[LAK on r²SCAN geometries] germanium-doped P6₃mc GaN with 1.39% substitution on the nitrogen sublattice (6.1×10²⁰ dopant atoms/cm³), neutral dopants on a regular lattice, r2SCAN cell of the dopant-free crystal, SOC off (remark: not checked against measurements): shift due to doping of the lowest-energy majority-spin level arising from the splitting of the valence band maximum (VBM) = -0.065 eV, spectral weight, lowest split VBM level (majority spin) = 76 %, ΔE on doping, 2nd-lowest split VBM level (majority spin) = 0.747 eV, 2nd-lowest Ev sublevel spectral weight (majority spin) = 15 %
[LAK on r²SCAN geometries] Ia-3 phase of In2O3 with niobium incorporated at 3.12% of its indium sites (9.5×10²⁰ dopants per cm³), r2SCAN cell dimensions of the dopant-free crystal, periodic neutral dopants on 6-coordinate sites with O ligands, local point group 2, spin-orbit effects excluded (remark: not checked against measurements; another form is close in energy, and other methods may prefer it): change in energy with doping of the lowest level arising from valence band edge splitting = -0.292 eV, VBM spectral weight (lowest split component) = 8 %, energy of the second-lowest VBM-derived level in the doped crystal relative to the undoped VBM = -0.058 eV, spectral weight carried by the second-lowest component of the split valence band maximum = 81 %
[HSE06 on r²SCAN geometries] heavily germanium-doped ZnO (P63mc, 6.25% of the zinc replaced, 2.6×10²¹ dopant atoms/cm³), neutral dopants on a regular lattice, r2SCAN cell of the dopant-free crystal, SOC off (remark: not checked against measurements): change in energy with doping of the lowest level arising from valence band edge splitting = -0.490 eV, VBM spectral weight (lowest split component) = 9 %, energy of the second-lowest VBM-derived level in the doped crystal relative to the undoped VBM = 0.144 eV, spectral weight carried by the second-lowest component of the split valence band maximum = 62 %
[HSE06 on r²SCAN geometries] 3C-SiC (space group F-43m) doped with 3.0×10²¹ cm⁻³ Bi occupying 6.25% of the C sites, neutral dopants on a regular lattice, r2SCAN cell of the dopant-free crystal, SOC off (remark: not checked against measurements; its carriers are neither clearly free nor bound; the valence band edge is ill-defined): change in energy with doping of the lowest level arising from valence band edge splitting = -0.744 eV, VBM spectral weight (lowest split component) = 49 %, energy of the second-lowest VBM-derived level in the doped crystal relative to the undoped VBM = 0.901 eV, spectral weight carried by the second-lowest component of the split valence band maximum = 44 %